PET-OMAD-S (machine-learned potential) run on BiTl₂SbS₄ in No. 12 finished: V/N = 25.4 A^3/atom